First-principles data

When Ta2N [P-31m] is calculated with the RPA on the bulk modulus (on r²SCAN's orbitals), the B0 (RPA) is 300 GPa. In experiments on Ta2N (phase not stated), the bulk modulus is 360 GPa.

We ran the RPA on the bulk modulus (on r²SCAN's orbitals) on La3Ni4Si4 [Immm, no. 71] and found that its B0 (RPA) is 108 GPa.